Simulation summary

At the MACE-MPA-0+D3(BJ) (machine-learned potential) level, La₂SSeH₂ (space group P3̄m1, No. 164) (remark: without LO-TO splitting) shows a highest Γ-point phonon frequency of 988 1/cm.